Computed values

With HSE, we obtain for N on Si's site with added H near the interface of HfO2 on Si(001) (2.1 Å into the Si from interface 1, the upper (001) face of Si against HfO2) (remark: one site in one model; includes a wider rearrangement of the stack; not checked against measurements) a hydrogen binding energy (positive when bound, relative to the free atom) for a charge-conserving reaction at q = 0 of 3.12 eV, a hydrogen binding energy referenced to the free atom for a Fermi level in the middle of the silicon band gap (positive when bound) of 3.12 eV and a binding energy relative to an isolated H atom with the Fermi level at the Si conduction band minimum (positive = bound) of 2.70 eV.
Calculations on a free-standing (-111) slab of monoclinic (P21/c) Hf0.5Zr0.5O2 with 6 cation layers (2 H2O adsorbed on each side of the slab per 44 Å² cell, alternating Hf and Zr cation planes) with LDA on r2SCAN+rVV10 geometries (remark: not checked against measurements) yield an E − E_ref (ref.: bulk monoclinic P21/c with isolated H2O at 0 K) of 26.3 meV per cation.
With PBEsol ΔSCF on r2SCAN+rVV10 geometries, we obtain for a C atom (bonded to 2 H and C, and to 3 Cu of the surface) of intact adsorbed C2H5 on bare Cu(111) (coverage 1.14 per nm²) a C 1s binding energy (referenced to the Fermi level, calibrated to one measured line) of 283.85 eV.
With PBE0-D3(BJ)//ωB97X-D3(BJ), we obtain for the reactant-side complex (gas-phase protolysis, WOCl4 + CH3CH2OH → WO(CH3CH2O)Cl3 + HCl) (spin multiplicity 1) (remark: not checked against measurements) an enthalpy change from the free reactants at 298 K of -70.8 kJ mol⁻¹.